[r²SCAN] Mg8Mn (I4/mmm): L* (CIELAB colour) = 94, CIE a* = 0.00, b* value = -1, C* (CIELAB color) = 1
[r2SCAN+rVV10] Tl₃PaPu₃S₈ (R3̄m, No. 166): largest sphere-integrated spin magnetic moment = 4.76 μ_B
[r²SCAN] Sr₂Au₃Ga (Pmm2, No. 25): E_form = -0.8 eV atom⁻¹
[r2SCAN+rVV10] BaPd₂GeSe₄ (I4̄2m, No. 121): ħω_p = 1.87 eV, vF,rms = 4.02 ×10⁵ m/s, product of electrical resistivity ρ and carrier mean free path λ = 58.3 ×10⁻¹⁶ Ω m², smallest principal plasma frequency = 1.65 eV, maximum Drude plasma frequency = 1.97 eV, resistivity–mean free path product along the best axis = 54.1 ×10⁻¹⁶ Ω m²
[r2SCAN+rVV10] C₁₂H₁₂O₄ (C2/m, No. 12): average QTAIM atomic volume of C = 8.3 Å³, average QTAIM atomic volume of H = 6.4 Å³, average QTAIM atomic volume of O = 15.6 Å³
[r2SCAN+rVV10] BaAuTe₂ (I4̄2d, No. 122): dNN(Au–Te) = 2.70 Å, dNN(Ba–Te) = 3.56 Å
[r2SCAN+U] GaCr₂VO₆ (R3, No. 146): electron effective mass = 19.00 m₀
[r²SCAN] HfTi2Co4As4 (Pm): 4s-projected electron count per As site in the occupied bands = 1.5, centre of gravity of the occupied As 4s states with respect to the Fermi energy = -12.30 eV, 4p-projected electron count per As site in the occupied bands = 3.8, centre of gravity of the occupied As 4p states with respect to the Fermi energy = -4.54 eV
[r²SCAN] MgHf₂Zr (P4mm, No. 99): absolute value of the nuclear quadrupole coupling constant of zirconium = 2.39 MHz, maximum zirconium nuclear quadrupole resonance (NQR) frequency = 0.717 MHz
[r2SCAN+rVV10] PdIBr₄ (P1̄, No. 2): electron effective mass along an axis tilted 2 degrees from [11̄1] = 0.67 m₀, electron effective mass along an axis tilted 23 degrees from [111̄] = 4.9 m₀, electron effective mass along an axis tilted 17 degrees from [011] = 17 m₀
[r²SCAN] Ba₂Mg₄ZnGa₃ (P4̄m2, No. 115): imaginary part of the interband dielectric function at 3 eV = 13, imaginary part of the interband dielectric function at 5 eV = 3.6
[r2SCAN+rVV10] ZrSnTe₃ (Pnma, No. 62): elastic stiffness constant C11 = 32.6 GPa, elastic stiffness constant C12 = 16.6 GPa, elastic stiffness constant C13 = 15.5 GPa, elastic stiffness constant C22 = 67.5 GPa, elastic stiffness constant C23 = 11.5 GPa, elastic stiffness constant C33 = 32.0 GPa
[r²SCAN] InAs₃O₉ (Cc, No. 9): hydrostatic pressure coefficient of the energy gap = 39.6 meV/GPa, computed dE_g/d ln V = -1.56 eV, computed change in the smallest direct energy gap per unit volumetric strain = -1.56 eV, inverse volume compressibility = 39.5 GPa
[r²SCAN] HfCrGa₅ (P4/mmm, No. 123): bulk modulus B = 97 GPa
[r2SCAN+rVV10] Ag₂Au₃S₃ (C2, No. 5): dNN(Au–S) = 2.30 Å, dNN(Ag–S) = 2.50 Å
[r2SCAN+U] LiCaCu2Cl6 (P-1): E_VBM − E_VBM(opposite spin) = 0.49 eV, width of the fully spin-polarized energy window above the CBM = 4.09 eV